{"compound": "amorphous Ga-Zn mixed oxide with a molar Ga-to-Zn ratio of 5:1", "system": "O atom (bonded to 2 Ga and 1 Zn; 3.65 Å from the defect) at interstitial H (charge -1; as H on metal; nearest metals Ga at 1.6 Å, Ga at 2.3 Å, Ga at 2.6 Å, Ga at 3.0 Å and Ga at 3.2 Å)", "method": "HSE06 on r2SCAN geometries", "remark": "such values missed their lab check; a learned potential made the glass; usually not the lowest form at this charge", "oxygen-17 quadrupolar coupling C_Q [MHz]": -5.71}
{"compound": "a-In–Ga–Zn–O with cation ratio In:Ga:Zn = 1:4:1", "system": "O atom (bonded to 2 Ga and 1 Zn; 3.44 Å from the defect) at an O vacancy (charge +2; the missing O was bonded to 3 Ga; nearest metals Ga at 1.6 Å, Ga at 2.3 Å, Ga at 3.0 Å, Ga at 3.2 Å and Ga at 3.3 Å)", "method": "HSE06 on r2SCAN geometries", "remark": "such values missed their lab check; a learned potential made the glass; includes a lasting rearrangement of the glass", "oxygen-17 quadrupolar coupling C_Q [MHz]": 6.38}
{"compound": "amorphous In-Zn mixed oxide with a molar In-to-Zn ratio of 1:5", "system": "O atom (bonded to 1 In and 3 Zn; 3.89 Å from the defect) at interstitial H (charge +1; as a hydroxyl; nearest metals Zn at 2.2 Å, Zn at 2.3 Å, Zn at 2.4 Å, Zn at 2.5 Å and Zn at 2.6 Å)", "method": "LAK on r2SCAN geometries", "remark": "such values missed their lab check; a learned potential made the glass", "oxygen-17 quadrupolar coupling C_Q [MHz]": 2.27}
{"compound": "a-In–Ga–Zn–O with cation ratio In:Ga:Zn = 1:3:2", "system": "O atom (bonded to 2 Ga and 1 Zn; 2.68 Å from the defect) at an O vacancy holding two H (charge +2; as one H on metal and a hydroxyl; the missing O was bonded to 2 Ga and 2 Zn; nearest metals Zn at 1.5 Å, Ga at 1.9 Å, Zn at 2.2 Å, Ga at 2.3 Å and Ga at 3.3 Å)", "method": "HSE06 on r2SCAN geometries", "remark": "such values missed their lab check; a learned potential made the glass", "oxygen-17 quadrupolar coupling C_Q [MHz]": 3.14}
{"compound": "amorphous In-Ga mixed oxide with a molar In-to-Ga ratio of 1:5", "system": "O atom (bonded to 1 In and 2 Ga; 3.26 Å from the defect) at interstitial H (charge -1; as a hydroxyl; nearest metals Ga at 2.6 Å, In at 2.7 Å, Ga at 2.8 Å, Ga at 2.9 Å and Ga at 3.2 Å)", "method": "LAK on r2SCAN geometries", "remark": "such values missed their lab check; a learned potential made the glass; metals trap two of the electrons, and in HSE06 such forms are almost never as stable as charge +1; includes a lasting rearrangement of the glass", "oxygen-17 quadrupolar coupling C_Q [MHz]": 3.39}
{"compound": "amorphous In-Ga oxide (In:Ga = 2:1)", "system": "O atom (bonded to 2 In and 2 Ga; to 3 In and 2 Ga without the defect; 3.27 Å from the defect) at an O vacancy holding two H (charge +2; as one H on metal and a hydroxyl; the missing O was bonded to 2 In and 2 Ga; nearest metals Ga at 1.8 Å, Ga at 1.9 Å, In at 2.7 Å, In at 3.2 Å and Ga at 3.5 Å)", "method": "HSE06 on r2SCAN geometries", "remark": "such values missed their lab check; a learned potential made the glass; includes a lasting rearrangement of the glass", "oxygen-17 quadrupolar coupling C_Q [MHz]": 3.24}
{"compound": "amorphous In-Ga-Zn oxide (In:Ga:Zn = 3:2:1)", "system": "O atom (bonded to 3 In and 1 Zn; 2.82 Å from the defect) at interstitial H (charge -1; as a hydroxyl; nearest metals Ga at 2.5 Å, In at 2.7 Å, In at 2.9 Å, In at 2.9 Å and In at 3.0 Å)", "method": "HSE06 on r2SCAN geometries", "remark": "such values missed their lab check; a learned potential made the glass; it may ionize in a larger cell; metals trap two of the electrons, and in HSE06 such forms are almost never as stable as charge +1; includes a lasting rearrangement of the glass", "oxygen-17 quadrupolar coupling C_Q [MHz]": -2.83}
{"compound": "amorphous In-Ga-Zn oxide (In:Ga:Zn = 3:1:1)", "system": "O atom (bonded to 1 In and 2 Ga; 2.95 Å from the defect) at an O vacancy (charge 0; the missing O was bonded to 2 In and 1 Ga; nearest metals In at 1.4 Å, Ga at 1.8 Å, In at 2.9 Å, In at 3.3 Å and Zn at 3.5 Å)", "method": "LAK on r2SCAN geometries", "remark": "such values missed their lab check; a learned potential made the glass; includes a lasting rearrangement of the glass; the sign means little, as η is near 1", "oxygen-17 quadrupolar coupling C_Q [MHz]": -2.72}